HSE06 predicts that Y6P3Te2S (C2/m) has an enthalpy of formation of -1.88 eV atom⁻¹. r2SCAN predicts that Cu2Al3 (I4/mmm, no. 139) has a N(E) within ~0.2 eV of EF of 0.322 states/eV per atom. HSE06 predicts that La3CAs (Pm-3m, no. 221) has a calculated energy band gap of 0.00 eV. r2SCAN gives Na2Li2CaP2 (R-3m, no. 166) (-0.8% uniaxial strain along [1-100]) a lowest zone-centre optic mode frequency (negative when imaginary) of 133.0 1/cm, a mean clamped-ion dielectric constant of 6.514 and a long-wavelength index of refraction (isotropic average) of 2.552. PBEsol gives Co2P2SeS (P2_1, no. 4) a conduction-band effective mass of 1.87 m_e. HSE06 gives Sc2O2S (scandium oxysulfide) (P-3m1, no. 164) a calculated smallest direct gap of 3.947 eV. MACE-MPA-0+D3(BJ) (machine-learned potential) gives TiSnS4 (P-3m1) (+2.25% biaxial strain in the (0001) plane) a strain energy per atom of 10.44 meV/atom and an average in-plane stress (σxx + σyy)/2 (tensile > 0) of 3.519 GPa. HSE06 gives Au2MgSiTe4 (I-4, no. 82) a calculated smallest direct gap of 0.931 eV. HSE06 gives Al5Sb3As2 (Cm, no. 8) (+2.25% biaxial strain in the (001) plane) a calculated energy band gap of 1.62 eV. HSE06 gives Pb3ZnS4 (P4/mmm, no. 123) (on the lattice of Pb3SnS4) a calculated smallest direct gap of 1.027 eV. PBEsol predicts that Sc2PBi (P6_3/mmc, no. 194) (at 1.5 GPa) has a volume of 21.3 Å³ per atom. MACE-MPA-0 (machine-learned potential) predicts that ZrCoZn (Cmcm, no. 63) (+1.6% uniaxial strain along [001], other dimensions held) has a lowest zone-centre optic mode frequency (negative when imaginary) of 115.2 1/cm. optB86b-vdW gives AgCu2SbTe4 (I-42m, no. 121) (at 6 GPa) a N(E) within ~0.2 eV of EF of 0.161 states/eV per atom. SCAN gives Ti2C (dititanium carbide) (P4_2/mnm, no. 136) (on the lattice of Zr2C) a calculated energy band gap of 0.00 eV. BEEF-vdW gives Cs2Rb2BeAs2 (R-3m, no. 166) a calculated energy band gap of 0.60 eV. PBEsol gives Ba3SiO5 (tribarium silicate) (P-43m, no. 215) (remark: doubtful) a hole effective mass (harmonic mean over directions) of 0.972 m_e. MACE-MPA-0 (machine-learned potential) gives Ga2Sc3N5 (R3m) a bulk modulus K of 119 GPa. PET-OMAD-S (machine-learned potential) gives InGa3As2N2 (Pm) a Hill-averaged shear modulus GH of 39.73 GPa, an isotropic Young's modulus in the Voigt–Reuss–Hill (VRH) scheme of 104.6 GPa, a maximum zone-centre vibrational frequency of the computational cell of 535.1 1/cm, an energy of mixing ΔE_mix (reference states: InGa3As4 and InGa3N4, both in space group Pm) of 199.4 meV/atom, a Hill-averaged Poisson ratio of 0.316 and a Vickers hardness (empirical model) of 5.999 GPa. SevenNet-l3i5 (machine-learned potential) gives BaSiTeO6 (P-6c2) a C44 of 32.19 GPa, a Hill-averaged Poisson ratio of 0.297, an aggregate compressional wave velocity VP of 5.745 km s⁻¹, a polycrystalline transverse sound velocity of 3.089 km s⁻¹ and an elastic Debye temperature θD of 422.0 K. AM05 gives CuInSb (P4/nmm, no. 129) a volume of 21.7 Å³ per atom. rev-vdW-DF2 predicts that Ba2CuAgGe6 (Amm2, no. 38) has an enthalpy of formation of -0.37 eV atom⁻¹. When CdIn2S4 (phase not stated) is measured, the smallest direct gap is 2.65 eV (77 K, photovoltaic effect). r2SCAN+SOC gives CdIn2S4 (cadmium indium sulfide) (I-42m, no. 121) a calculated smallest direct gap of 1.780 eV. rev-vdW-DF2 predicts that BaPdAsO6 (P312, no. 149) has a volume of 14.5 Å³ per atom. r2SCAN gives Cs2ScInI4Br2 (P-1, no. 2) (remark: doubtful) a conduction-band effective mass of 2.88 m_e. WC gives LaInF6 (Fm-3m, no. 225) an enthalpy of formation of -3.27 eV atom⁻¹. r2SCAN predicts that Ca2MgTe3 (P-3m1) has a bulk modulus K of 43 GPa. PBEsol predicts that InBPSb (P2_1/m, no. 11) has a lowest zone-centre optic mode frequency (negative when imaginary) of -179.8 1/cm. PET-OMat-S (machine-learned potential) gives Ga2AsN (Pmc2_1, no. 26) a volume of 17.0 Å³ per atom. r2SCAN predicts that Ga3AlAs4 (P3m1) has a length of lattice vector a of 3.998 angstrom, a c of 13.17 angstrom, a mass per unit volume of 4.881 g/cm3 and an average nearest-neighbor distance ⟨dNN⟩ of 2.452 angstrom. optB88-vdW gives SrMg2InSn (I4mm, no. 107) (remark: doubtful: it includes the strain energy of another functional's geometry) an enthalpy of formation of -0.40 eV atom⁻¹. r2SCAN predicts that Sr2Cd2SiGe (P4mm, no. 99) (remark: doubtful) has a 300 K lattice-scattering resistivity in the basal plane of 47.97 μΩ-cm, a phonon contribution to the c-axis resistivity at 300 K of 1088 μΩ-cm, an electron-phonon coupling constant λ of 0.175 and an electronic mean free path ℓ at 300 K of 13.87 nm. LDA predicts that Ta4Nb3 (R-3m, no. 166) has a calculated energy band gap of 0.00 eV.